DFT results

Calculations on a single C atom inserted into amorphous W₃₆Si₁₄N₅₀ (in one cell, at the highest saddle of the easiest endless path, with nearby atoms N 1.29, W 2.18, W 2.28 Å away) with r2SCAN (remark: a learned potential made the glass; no mode is imaginary here, as the unstable one also moves the host) yield a vibrational frequency ν_min of C (lowest of 3 modes, fixed host) of 337 1/cm, a C vibrational frequency (host atoms fixed, middle of three modes) of 602 1/cm and a wavenumber of the highest of three localised carbon modes in a rigid host of 994 1/cm.
With r2SCAN, we obtain for a single C atom inserted into amorphous Ru₇₂B₂₈ (in one cell, at the most stable site, with nearby atoms Ru 1.97, Ru 2.00, Ru 2.03, Ru 2.03, Ru 2.11 Å away) (remark: a most stable site has a host atom moved to another place, and a lower one may have been missed; a learned potential made the glass) a vibrational frequency ν_min of C (lowest of 3 modes, fixed host) of 409 1/cm, a C vibrational frequency (host atoms fixed, middle of three modes) of 570 1/cm and a wavenumber of the highest of three localised carbon modes in a rigid host of 686 1/cm.